Simulation summary

[r2SCAN+rVV10 shifted to the HSE06 gap] Cs2OsO5 (space group Fmm2): refractive index at long wavelengths = 1.91, electronic permittivity = 3.64, refractive index at 589 nm = 2.00, birefringence at long wavelengths = 0.243, birefringence at 589 nm = 0.314, Abbe number = 11
[r2SCAN+U shifted to the HSE06 gap] DyCrTeO6 (space group P-31c): refractive index at long wavelengths = 1.94, electronic permittivity = 3.76, refractive index at 589 nm = 1.97, birefringence at long wavelengths = 0.083, birefringence at 589 nm = 0.092, Abbe number = 40
[r2SCAN+rVV10 shifted to the HSE06 gap] Rb2K2CdAs2 (space group R-3m): refractive index at long wavelengths = 2.33, electronic permittivity = 5.43, refractive index at 589 nm = 2.92, birefringence at long wavelengths = 0.556, birefringence at 589 nm = 1.094, onset of direct absorption at 1 per μm = 1.89 eV
[r2SCAN+rVV10 shifted to the HSE06 gap] Cs3RbMo2S8 (space group P-3m1): refractive index at long wavelengths = 2.20, electronic permittivity = 4.82, refractive index at 589 nm = 2.45, birefringence at long wavelengths = 0.044, birefringence at 589 nm = 0.038, onset of direct absorption at 1 per μm = 2.77 eV
[r2SCAN shifted to the HSE06 gap] In4Sn3O12 (space group P1): refractive index at long wavelengths = 2.01, electronic permittivity = 4.03, refractive index at 589 nm = 2.07, birefringence at long wavelengths = 0.005, birefringence at 589 nm = 0.005, Abbe number = 21
[r2SCAN shifted to the HSE06 gap] Fr3Am(PO4)2 (space group P-3m1): refractive index at long wavelengths = 1.68, electronic permittivity = 2.82, refractive index at 589 nm = 1.69, birefringence at long wavelengths = 0.024, birefringence at 589 nm = 0.025, Abbe number = 68
[r2SCAN shifted to the HSE06 gap] Sc3IrO6 (space group R-3): refractive index at long wavelengths = 2.14, electronic permittivity = 4.59, refractive index at 589 nm = 2.20, birefringence at long wavelengths = 0.000, birefringence at 589 nm = 0.003, Abbe number = 28
[r2SCAN+rVV10 shifted to the HSE06 gap] C8H8O6Zn (space group C2/c): refractive index at long wavelengths = 1.76, electronic permittivity = 3.08, refractive index at 589 nm = 1.80, birefringence at long wavelengths = 0.130, birefringence at 589 nm = 0.133, Abbe number = 22
[r2SCAN shifted to the HSE06 gap] LaSF (space group P6_3/mmc): refractive index at long wavelengths = 2.25, electronic permittivity = 5.05, refractive index at 589 nm = 2.35, birefringence at long wavelengths = 0.039, birefringence at 589 nm = 0.058, Abbe number = 16; vs lab value: LaSF (P4/nmm): refractive index 2.06 (at 589 nm, middle principal value)
[r2SCAN shifted to the HSE06 gap] Tb2GeB2O8 (space group Pbcn): refractive index at long wavelengths = 1.83, electronic permittivity = 3.34, refractive index at 589 nm = 1.85, birefringence at long wavelengths = 0.038, birefringence at 589 nm = 0.039, Abbe number = 65
[r2SCAN+U shifted to the HSE06 gap] PrMoO4 (space group C2/c): refractive index at long wavelengths = 2.24, electronic permittivity = 5.02, refractive index at 589 nm = 2.35, birefringence at long wavelengths = 0.107, birefringence at 589 nm = 0.112, onset of direct absorption at 1 per μm = 2.21 eV
[r2SCAN shifted to the HSE06 gap] kieserite-type MgSeO4·H2O (space group C2/c): refractive index at long wavelengths = 1.63, electronic permittivity = 2.66, refractive index at 589 nm = 1.65, birefringence at long wavelengths = 0.047, birefringence at 589 nm = 0.047, Abbe number = 62
[r2SCAN shifted to the HSE06 gap] AgZnF3 (space group P4/mbm): refractive index at long wavelengths = 1.64, electronic permittivity = 2.70, refractive index at 589 nm = 1.66, birefringence at long wavelengths = 0.001, birefringence at 589 nm = 0.001, Abbe number = 51
[r2SCAN+U shifted to the HSE06 gap] ScU3O10 (space group P-1): refractive index at long wavelengths = 2.10, electronic permittivity = 4.39, refractive index at 589 nm = 2.17, birefringence at long wavelengths = 0.053, birefringence at 589 nm = 0.076, onset of direct absorption at 1 per μm = 2.72 eV
[r2SCAN+rVV10 shifted to the HSE06 gap] Tl2TeI2Cl4 (space group I4/m): refractive index at long wavelengths = 2.44, electronic permittivity = 5.97, refractive index at 589 nm = 2.73, birefringence at long wavelengths = 0.314, birefringence at 589 nm = 0.645, onset of direct absorption at 1 per μm = 2.79 eV
[r2SCAN+rVV10 shifted to the HSE06 gap] WMoS4 (space group Cmm2): refractive index at long wavelengths = 3.34, electronic permittivity = 11.2, refractive index at 589 nm = 4.04, birefringence at long wavelengths = 0.765, birefringence at 589 nm = 1.489, onset of direct absorption at 1 per μm = 2.18 eV